## Ir2LuP2 (I4/mmm)
DFT (r2SCAN) results
formation energy: -0.9 eV per atom

## Hf3Te2S2Br4 (P2/m)
DFT (r2SCAN) results
formation energy: -1.5 eV per atom

## Mo9P (Cmcm)
DFT (PBE) results
formation energy: -0.1 eV per atom

## MnCs2Cl4 (P21/m)
DFT (PBE) results
formation energy: -1.7 eV per atom
lab value: MnCs2Cl4 (phase not stated): formation enthalpy -333.8 kcal/mol (298 K, solution calorimetry)

## PtRb2Br6 (P-3m1)
r2SCAN+rVV10 results
formation energy: -1.1 eV per atom

## Ti4FeSiSb2 (I4/mcm)
DFT (PBE) results
formation energy: -0.6 eV per atom

## SnYbO3 (R-3)
DFT (r2SCAN) results
formation energy: -2.4 eV per atom

## Fe2Li3O5 (Cc)
r2SCAN+U results
formation energy: -1.9 eV per atom

## GaGeTe (R-3m)
rev-vdW-DF2 results
formation energy: -0.2 eV per atom

## TiCaGeO5 (C2/c)
r2SCAN+U results
formation energy: -2.9 eV per atom

## SnTl2Sb2Se6 (P-3)
r2SCAN+rVV10 results
formation energy: -0.4 eV per atom

## ScV6Ge4As2 (P6/mmm)
DFT (r2SCAN) results
formation energy: -0.5 eV per atom

## Fe2CuNaTe3S (Cm)
DFT (r2SCAN) results
formation energy: -0.4 eV per atom

## TaLiN2 (I41/amd)
DFT (r2SCAN) results
formation energy: -1.3 eV per atom

## CdSeSO7 (P-1)
DFT (r2SCAN) results
formation energy: -1.1 eV per atom

## WTa4B4 (Immm)
DFT (PBE) results
formation energy: -0.7 eV per atom